Crystal  Symmetry  Functional  Result
Zr<sub>4</sub>Pd<sub>5</sub>In  P4/mmm  BLYP  density of states within about 0.2 eV of the Fermi level 1.042 states/eV per atom
Ga2Si2Se7  C2/m  HSE  calculated smallest direct gap 0.945 eV; hole mass (harmonic mean over directions) 0.807 m_e